Simulation summary

Compound  Space group  Method  Result
tetragonal Ru2SrAs2  I4/mmm  PET-OMat-S (machine-learned potential)  enthalpy of formation -0.6 eV per atom
rhombohedral ordered Ba0.25Sr0.75Si2  R32  PBEsol  volume per atom 23 Å³ per atom